We ran r²SCAN on FeCu2Zn4 (space group I4/mmm) and found that its lowest optical phonon at the zone centre (negative if imaginary) is 73.26 cm⁻¹.

When CaClI (space group C2/m) (+3% uniaxial strain along [001], other dimensions held) is calculated with r2SCAN+D3(BJ), the lowest optical phonon at the zone centre (negative if imaginary) is 42.94 cm⁻¹.

We ran rVV10 on alpha-nitrogen (N) (at p = 3 GPa) (remark: doubtful: the result may have an error that comes from the set-up or the analysis) and found that its lowest optical phonon at the zone centre (negative if imaginary) is 25.89 cm⁻¹.

When aluminum vanadate (AlVO4) (space group No. 216) ((001)-plane biaxial strain: +2%, cell clamped out of plane) is calculated with GGA-PBEsol, the lowest optical phonon at the zone centre (negative if imaginary) is 105.1 cm⁻¹.

When Ti6HfTa2In3 (space group No. 65) is calculated with r²SCAN, the lowest optical phonon at the zone centre (negative if imaginary) is 11.06 cm⁻¹.

When ordered Sn0.5Ge0.25Si0.25 (space group No. 187) is calculated with SevenNet-l3i5 (machine-learned potential), the lowest optical phonon at the zone centre (negative if imaginary) is 33.49 cm⁻¹.

We ran GGA-PBEsol on Li2BaS2 (space group No. 139) and found that its lowest optical phonon at the zone centre (negative if imaginary) is 88.34 cm⁻¹.

We ran MACE-MPA-0 (machine-learned potential) on NbNiSn (space group No. 216) and found that its lowest optical phonon at the zone centre (negative if imaginary) is 194.8 cm⁻¹.

When beta-lithium antimonide (+2.4% shear, axes [110] and [001]) is calculated with optPBE-vdW, the lowest optical phonon at the zone centre (negative if imaginary) is 151.4 cm⁻¹.

We ran r²SCAN on Ga3Al2N2As3 (space group No. 160) and found that its lowest optical phonon at the zone centre (negative if imaginary) is 49.52 cm⁻¹.

When 1T-hafnium diselenide is calculated with rev-vdW-DF2, the lowest optical phonon at the zone centre (negative if imaginary) is 94.13 cm⁻¹, the mean lattice thermal conductivity at 300 K is 8.110 W/(m K), the lattice thermal conductivity across the c axis at 300 K is 10.93 W/(m K) and the mean lattice thermal conductivity at 300 K with a single isotope of each element is 8.191 W/(m K).

We ran GGA-PBEsol on HfTiMoPd (space group P4mm) and found that its lowest optical phonon at the zone centre (negative if imaginary) is 102.6 cm⁻¹, its resistivity from phonons at 300 K (in the basal plane) is 18.07 μΩ cm, its resistivity from phonons at 300 K (along c) is 24.95 μΩ cm, its electron-phonon coupling constant λ is 0.393 and its electrons' mean free path at 300 K is 7.432 nm.

We ran r²SCAN on In2B2AsP3 (space group No. 6) and found that its lowest optical phonon at the zone centre (negative if imaginary) is 45.06 cm⁻¹.

When Ba2AgCu (space group R3m) (-3% biaxial strain in the (11-20) plane) is calculated with GGA-PBEsol, the lowest optical phonon at the zone centre (negative if imaginary) is 47.39 cm⁻¹.

When Nb4W (space group I4/m) (+1.5% biaxial strain in the (001) plane, other dimensions held) is calculated with MACE-MPA-0 (machine-learned potential), the lowest optical phonon at the zone centre (negative if imaginary) is 125.5 cm⁻¹.

When Zr4Zn3In (space group No. 123) is calculated with SevenNet-0 (machine-learned potential), the lowest optical phonon at the zone centre (negative if imaginary) is 81.58 cm⁻¹.

When zirconium molybdate (ZrMo2O8) (space group No. 12) (+3.38% shear, axes [100] and [010]) is calculated with r2SCAN+D3(BJ), the lowest optical phonon at the zone centre (negative if imaginary) is 70.50 cm⁻¹.

We ran PET-OMat-S (machine-learned potential) on SrCaMgTe3 (space group C2/c) and found that its lowest optical phonon at the zone centre (negative if imaginary) is -72.90 cm⁻¹.

We ran r²SCAN on InGa5P3As3 (space group P3m1) (on the lattice of InGa5P3Sb3) and found that its lowest optical phonon at the zone centre (negative if imaginary) is 39.42 cm⁻¹.

When Cd4HgSSe4 (space group No. 160) (-0.8% equibiaxial strain in (0001)) is calculated with r²SCAN, the lowest optical phonon at the zone centre (negative if imaginary) is 18.82 cm⁻¹.

We ran r2SCAN+D3(BJ) on ordered WS0.75Se1.25 (space group No. 156) (-2.4% equibiaxial strain in (0001)) and found that its lowest optical phonon at the zone centre (negative if imaginary) is 16.66 cm⁻¹.

When RbLi2As (space group No. 160) is calculated with PET-OMat-S (machine-learned potential), the lowest optical phonon at the zone centre (negative if imaginary) is 35.82 cm⁻¹, the mean lattice thermal conductivity at 300 K is 1.455 W/(m K), the lattice thermal conductivity across the c axis at 300 K is 1.806 W/(m K), the lattice thermal conductivity along the c axis at 300 K is 0.753 W/(m K) and the mean lattice thermal conductivity at 300 K with a single isotope of each element is 1.472 W/(m K).

We ran MACE-MPA-0 (machine-learned potential) on MoPAs (space group No. 36) (-1.5% equibiaxial strain in (001)) and found that its lowest optical phonon at the zone centre (negative if imaginary) is 131.6 cm⁻¹.

When Sr2SF2 (space group No. 164) is calculated with GGA-PBEsol, the lowest optical phonon at the zone centre (negative if imaginary) is 103.3 cm⁻¹, the mean electronic relative permittivity is 3.293, the mean lattice thermal conductivity at 300 K is 5.514 W/(m K), the lattice thermal conductivity across the c axis at 300 K is 5.356 W/(m K), the lattice thermal conductivity along the c axis at 300 K is 5.831 W/(m K) and the mean lattice thermal conductivity at 300 K with a single isotope of each element is 5.529 W/(m K).